{"compound": "AlN(0001) with 75% F coverage relative to the top-layer Al sites", "system": "surface Al atom (bonded to 3 N and F; 1.8 Å below the adsorbate-free surface's top heavy atom) beside intact adsorbed TiCl4, adsorbed at an areal density of 1.00/nm²", "method": "r2SCAN+rVV10", "remark": "the slab has an unscreened polarization field; a bond of the surface opens", "shortest Al–N bond [Å]": 1.86, "length of the longest aluminum–nitrogen bond [Å]": 1.91, "length of the Al–F bond [Å]": 1.93}